Simulation summary

Calculations on Ga-vacancy defect near the interface of a pseudomorphically strained Al0.5Ga0.5N epilayer on GaN(0001) (1.6 Å into the GaN from interface 2, the N face, (000-1), of GaN against Al0.5Ga0.5N, at a site bonded to 4 N) with HSE06 hybrid DFT (remark: one site in one model; a metastable level; the defect moves or rebonds away from this site; a broken-symmetry spin state; this method missed its lab check; includes rebonding) yield a vertical level above valence band of GaN (charge +2 to +1) of 2.57 eV, a relaxation energy after the vertical transition (charge +2 to +1) of 1.77 eV and a mass-weighted displacement ΔQ between the charge states (+2/+1) of 11.0 amu^½ Å. With HSE06 hybrid DFT, we obtain for a near-interface V_Al in a pseudomorphic Al0.25Ga0.75N/GaN(0001) heterostructure (1.6 Å into the Al0.25Ga0.75N from interface 1, the Ga face, (0001), of GaN against Al0.25Ga0.75N, at a site bonded to 4 N) (remark: one site in one model; this method missed its lab check) a vertical level above valence band of GaN (charge 0 to -1) of 1.99 eV, a relaxation energy after the vertical transition (charge 0 to -1) of 0.55 eV, a vertical level above valence band of GaN (charge -1 to 0) of 0.92 eV, a relaxation energy after the vertical transition (charge -1 to 0) of 0.51 eV and a mass-weighted displacement ΔQ between the charge states (0/-1) of 2.1 amu^½ Å. Calculations on a Ga vacancy near the interface of SiO2 on the polar faces of GaN (5.9 Å into the GaN from interface 1, the Ga face, (0001), of GaN against SiO2, at a site bonded to 4 N) with HSE06 hybrid DFT (remark: one site in one model; the defect moves or rebonds away from this site; not converged with the cell's size; an unsure charge correction; this method missed its lab check; includes rebonding) yield a vertical level above valence band of GaN (charge +3 to +2) of 2.16 eV, a relaxation energy after the vertical transition (charge +3 to +2) of 1.32 eV, a vertical level above valence band of GaN (charge +2 to +3) of -0.30 eV, a relaxation energy after the vertical transition (charge +2 to +3) of 1.14 eV and a mass-weighted displacement ΔQ between the charge states (+3/+2) of 14.0 amu^½ Å.